A Zn atom (bonded to 4 O; 1.82 Å from the defect) at an O vacancy (charge 0; the missing O was bonded to 1 In and 3 Zn; nearest metals Zn at 1.6 Å, In at 1.7 Å, Zn at 1.8 Å, Zn at 2.8 Å and Zn at 3.3 Å) in amorphous InGaZnO4 (a-InGaZnO4) was studied in LAK on r2SCAN geometries (remark: such values missed their lab check; a learned potential made the glass; includes a lasting rearrangement of the glass), where its ⁶⁷Zn quadrupole coupling C_Q (eQV_zz/h) equals -18.7 MHz.
Within r2SCAN+rVV10, bis(ethylcyclopentadienyl)ruthenium adsorbed on a full inhibitor layer of trimethoxy(propyl)silane (bound by Si(nPr)(OMe)3 + H* → SiC5H13O2* + CH4O; 2.5 per nm²) on amorphous HfO2 with 6.7 OH per nm² (1.19 nm² cell) (remark: not checked against measurements; one patch of a glass that a learned potential made) is found to have an adsorption energy of the intact molecule, negative when bound of -0.75 eV.
Bi on La's site in hexagonal La2O3 [P-3m1] was studied in r2SCAN with HSE06 band edges (remark: spin-orbit coupling matters here, and is left out; r2SCAN misplaces the host's 4f levels; the host's gap may be too narrow), where its transition level ε(2−/0) measured from the VBM equals 4.06 eV and its transition level ε(2−/0) measured down from the CBM equals 1.22 eV.
Within optB88-vdW//r2SCAN+rVV10, the reaction N-[C2H6ClSi]* + Ru(EtCp)2 → N-Ru(EtCp)* + [C2H6ClSi]EtCp (Ru(EtCp)2 = bis(ethylcyclopentadienyl)ruthenium) at a full inhibitor layer of dichlorodimethylsilane (bound by SiMe2Cl2 + H* → SiC2H6Cl* + HCl; 2.6 per nm²) on non-crystalline Si3N4 with 4.3 surface NH2 and 4.3 surface NH per square nanometer (surface cell area 1.16 nm²) (remark: not checked against measurements; from a constrained structure, not a true saddle; its edge-sharing tetrahedra may be unusually reactive; one patch of a glass that a learned potential made; the slab has a lower form) is found to have an ETS − E(separated reactants) of 5.15 eV and a surface reaction barrier starting from the adsorbed state of 6.24 eV.
gaseous SnMeBr (name: bromo(methyl)tin) was studied in CCSD(T)//ωB97X-D3(BJ) (remark: not checked against measurements), where its ionization energy without geometry relaxation equals 8.76 eV, its adiabatic ionisation potential (AIP) equals 8.50 eV, its E(neutral) − E(anion) with both at the neutral equilibrium geometry equals 1.11 eV, its electron affinity (adiabatic) equals 1.28 eV and its first VDE of the corresponding monoanion equals 1.36 eV.
Within BEEF-vdW on rescaled rev-vdW-DF2 geometries, inward diffusion of B at the Ru/Si-terminated CsCl-type RuSi(110) surface (1.4 B atoms per nm², from the lowest-energy adsorption site to the lowest-energy subsurface site at depth ≤ 2.15 Å) (remark: not checked against measurements) is found to have an overall ΔE‡ (no ZPE correction) of 0.21 eV.
oxygen vacancy near the a-Al2O3/a-SiO2 interface (0.6 Å from interface 1 in a-Al2O3, coordinated by 1 Al and 1 Si) was studied in r2SCAN (remark: one site in one model; a lower structure may be missing; the same calculation in HSE06 missed its lab check), where its E(+2/0) − EV, with EV of amorphous Al2O3 equals 1.78 eV.
gaseous GaMe(OMe)2 (name: dimethoxo(methyl)gallium) was studied in ωB97M-V//ωB97X-D3(BJ), where its O 2p character of the orbital vacated on vertical ionization equals 78 %, its H 1s character of the orbital vacated on vertical ionization equals 14 %, its C 2p character of the orbital vacated on vertical ionization equals 6 % and its hole-orbital RMS radius (vertical ionisation) equals 2.0 Å.
Within ωB97M-V/SMD//B3LYP-D4 with no outer waters, the aqueous [Ni(C2H4NO2)2(H2O)2] complex (octahedral, triplet, ligand bound by 2 amine N and 2 carboxyl O; ligand, in any protonation state: glycinate) is found to have a HOMO energy of -9.171 eV, a lowest virtual orbital energy εL (possibly a diffuse state) of 0.672 eV, a solvation energy ΔE_solv in implicit solvent of -245.1 kJ/mol and a total dipole μ_tot of 20.77 D.
the reaction Ti(CH3NCH2)(N(CH3)2)2(Cp)* → Ti(N(CH3)2)2(Cp)* + CH3NCH2* on Si-terminated C54-TiSi2(111) was studied in harmonic transition-state theory on RPBE//rev-vdW-DF2, where its base-10 logarithm of the forward reaction rate constant in s⁻¹ at 200 °C equals -6.5, its base-10 logarithm of the forward reaction rate constant in s⁻¹ at 300 °C equals -3.1, its base-10 logarithm of the forward reaction rate constant in s⁻¹ at 400 °C equals -0.7 and its log10 of the backward rate constant in site⁻¹ s⁻¹ at 300 °C and unit coverages equals -3.9.
Within DD-PBE0 on HSE06 geometries, B on Si's site next to Mg on Si's site in alpha-quartz SiO2 [P3221] (charge -2, spin 1/2, about C1 symmetry, nucleus: Si with 4 O at 1.59 to 1.63 Å, 3.09 Å from the atom with the most spin) (remark: the isotropic part lacks core polarization) is found to have an A_iso(²⁹Si) of 2.38 MHz and a ²⁹Si anisotropic hyperfine parameter b (with A∥ = a + 2b) of -0.46 MHz.
Within rev-vdW-DF2//r2SCAN+rVV10, the reaction La(py)2* + 3 F* → La vacancy + LaF3(py)2(g) (py = pyridine) at a top La atom (originally bonded to 9 F) on LaF3(0001) (1.33 nm² cell) (remark: not checked against measurements; a state may be metastable) is found to have an E_des(etch product) of 4.23 eV.
Within ωB97M-V//PBE0-D3(BJ), the gas-phase reaction MoCl4 + NH3 → MoCl3(NH2) + HCl (remark: not checked against measurements; the barrier from the reactants' complex may be much higher) is found to have a ΔH‡ (298 K), one step, relative to separated reactants of 50.9 kJ/mol, a one-step free-energy barrier at T = 298 K and p = 1 bar, measured from the isolated reactants of 90 kJ/mol, a one-step free-energy barrier at T = 500 K and p = 1 bar, measured from the isolated reactants of 117 kJ/mol and a one-step free-energy barrier at T = 700 K and p = 1 bar, measured from the isolated reactants of 142 kJ/mol.
Within ωB97M-V//ωB97X-D3(BJ), the gas-phase dissociative electron attachment e⁻ + NiCl2(NMe3) → NiCl2⁻ + NMe3 (remark: not checked against measurements) is found to have a thermochemical threshold at 0 K of -1.57 eV.
Tungsten replacing aluminum (WAl) in Ni2Al3 [P-3m1] (Al site with multiplicity 1 and Wyckoff letter a) was studied in r2SCAN (remark: not checked against measurements), where its formation energy above that of the most favorable W site, at the Ni-rich extreme where the formation energy of a native defect falls to zero equals 1.12 eV, its formation energy above that of the most favorable W site, at the Al-rich extreme where the formation energy of a native defect falls to zero equals 1.77 eV and its formation energy relative to the most stable W site, at the midpoint of the chemical potential range equals 1.44 eV.
The etch step (*Si)3Si• + HF(g) → (*Si)3SiF + H(g) (the dangling bond taking F from HF) on Si(111) capped by a monolayer of F, one on each topmost Si (1.15 nm² supercell) was studied in RPBE//r2SCAN+rVV10 (remark: not checked against measurements), where its ΔE_rxn (separated reactants → separated products) equals 0.48 eV.
the transition state for diffusion of N into the W(110) surface (1.8 N atoms/nm², between its most stable site up to 2.15 Å deep and that 2.15 to 4.3 Å deep) was studied in rev-vdW-DF2, where its lower frequency of the two N modes orthogonal to the reaction coordinate in a rigid host equals 628 cm-1 and its frequency ν of the stiffer of the two N vibrations perpendicular to the diffusion path, host held fixed equals 791 cm-1.
the gas-phase dissociative electron attachment e⁻ + Si(OH)(OtBu) → Si(OtBu) + OH⁻ was studied in B2GP-PLYP-D3(BJ)//ωB97X-D3(BJ) (remark: not checked against measurements), where its thermochemical threshold at 0 K equals 3.53 eV.
Within rev-vdW-DF2, the reaction CH3C(CH2)CH3* → CH3C(CH2)CH2* + H* on N-terminated ε-TaN(10-11) (remark: not checked against measurements) is found to have a ΔrE for separately adsorbed species of -0.63 eV.
Within PBEsol, W on Si's site in a stack of amorphous SiO2 between W(110) electrodes with 1.8 more O per nm² (2.2 Å from the electrode's outer plane at interface 1, at a site bonded to 4 O, 8.8×10¹³ per cm²) (remark: one site in one model; the defect moves or rebonds away from this site; includes another atom's leaving its site; includes a wider rearrangement of the stack; not checked against measurements) is found to have a formation energy at the electrode's Fermi level (against bcc W and Si) of 2.37 eV.
Within r2SCAN-D4//ωB97X-D3(BJ), the gas-phase dissociation Cu(OH)(dmap) → Cu(OH) + dmap (dmap: 1-dimethylamino-2-propoxo) (remark: not checked against measurements) is found to have a dissociation energy at 0 K of 3.39 eV.
perovskite SrTiO3 with 1 La for Sr and 1 Al for Ti in 4 formula units (lowest arrangement found, (001) film at +2% biaxial strain, space group P1) was studied in DD-PBE0 on r2SCAN+rVV10 geometries (remark: not checked against measurements; for one orientation of the dopants), where its theoretical E_gap equals 3.6 eV.
extra H atom at an interstitial site near the amorphous ZrO2/amorphous SiO2 interface (4.6 Å from interface 1 in a-ZrO2, bonded to 1 O for q = +1 and to 3 Zr for q = -1, EF at the VBM of a-ZrO2, relative to H2 molecules) was studied in r2SCAN (remark: one site in one model; the H stays a proton, with its electrons on the stack's own atoms; not checked against measurements), where its E^f (q = 0) equals 2.30 eV.
the Σ67 (337)[1-10] symmetric tilt grain boundary in rock-salt TaC was studied in r2SCAN (remark: not checked against measurements), where its work of separation (W_sep) equals 4.08 J/m2.